Calculated properties

r2SCAN-L gives a Pb-on-As substitution in As2 Pd4 Sc1 [#136] (1 out of 8) an electronic DOS in a window of about ±0.4 eV centered on the Fermi energy of 0.582 states/eV per atom.
DFT-PBEsol gives the (001) Au1 Pt1 surface [#129] (8.1 Å thick) an E$_{surf}$ of 1.29 J/m².
DFT-HSE06 predicts that the (001) 3C-SrIrO$_{3}$ surface (8.3 Å thick) (remark: doubtful: it includes the strain energy of another functional's geometry) has an E$_{surf}$ of 1.30 J/m².
optB86b-vdW predicts that the (11$\bar{2}$0) Pb2 Se1 Sn1 Te2 surface [#156] (11.1 Å thick) (remark: doubtful: it includes the strain energy of another functional's geometry) has an E$_{surf}$ of 0.52 J/m².
DFT-PBEsol gives Co2 Nb3 Ru1 Si3 [#38] a net spin moment of 0.08 Bohr magnetons per atom.
DFT-r2SCAN predicts that the (11$\bar{2}$0) ordered Mg$_{0.5}$Cd$_{0.5}$S$_{0.5}$Te$_{0.5}$ surface [#160] (10.8 Å thick) has an E$_{surf}$ of 0.31 J/m².
DFT-PBEsol gives Mg1 Ni2 P2 [#139] an electronic DOS in a window of about ±0.4 eV centered on the Fermi energy of 0.425 states/eV per atom.
AM05 predicts that the (001) surface of Pb5S4Se [I4/m] (11.9 Å film) has an IP of 4.45 eV.